Task: estimate the hybrid DFT (HSE06) result for S on Si's site next to interstitial H in diamond cubic Si [Fd-3m] (charge 0, spin 1/2, about C3v symmetry, nucleus: S with 3 Si at 2.33 to 2.34 Å, part of the defect, 2.33 Å from the atom with the most spin) (remark: the cell is far too small for this state; the isotropic part lacks core polarization).
Answer: principal ³³S hyperfine value (smallest in size) 169 MHz, principal ³³S hyperfine value (middle in size) 169 MHz and principal ³³S hyperfine value (largest in size) 178 MHz

Task: estimate the hybrid DFT (HSE06) result for S on C's site next to S on C's site in C [Fd-3m] (charge +1, spin 1/2, about C2h symmetry, nucleus: S with 3 C at 1.67 to 1.73 Å and 1 S at 1.70 Å, part of the defect and with the most spin, mean of 2 alike) (remark: the isotropic part lacks core polarization).
Answer: principal ³³S hyperfine value (smallest in size) 4.25 MHz, principal ³³S hyperfine value (middle in size) -16.3 MHz and principal ³³S hyperfine value (largest in size) -22.8 MHz

Q: What does hybrid DFT (HSE06) give for S_Ge-Oᵢ in diamond-cubic germanium (at the measured lattice, charge +1, spin 1/2, about C1 symmetry, nucleus: S with 3 Ge at 2.34 to 2.47 Å, part of the defect, 2.88 Å from the atom with the most spin) (remark: the isotropic part lacks core polarization)?
A: The principal ³³S hyperfine value (smallest in size) is 153 MHz, the principal ³³S hyperfine value (middle in size) is 154 MHz and the principal ³³S hyperfine value (largest in size) is 167 MHz.

Q: What does hybrid DFT (HSE06) give for S_O-V_Zn in wurtzite zinc oxide (charge +1, spin 1/2, about C1 symmetry, nucleus: S with 1 O at 1.63 Å and 2 Zn at 2.42 to 2.69 Å, part of the defect and with the most spin) (remark: the isotropic part lacks core polarization)?
A: The principal ³³S hyperfine value (smallest in size) is 47.6 MHz, the principal ³³S hyperfine value (middle in size) is 51.6 MHz and the principal ³³S hyperfine value (largest in size) is 203 MHz.